Calculated properties

We ran HSE06 ΔSCF on r2SCAN+rVV10 geometries on a C atom (in CH3F4W; bonded to 3 H and W) of the adsorbed product of the step O-WF5* + AlMe3 → O-WMeF4* + AlMe2F (earlier: WF6 binds at O-H and loses F as HF) on low-cristobalite SiO2 (101) facet terminated by single silanols at 4.9/nm² (coverage 0.61 per nm²) (remark: not checked against measurements; the product may have lower forms) and found that its C 1s core-level shift with respect to C bound to 3 H and Al in gaseous TMA is 0.53 eV.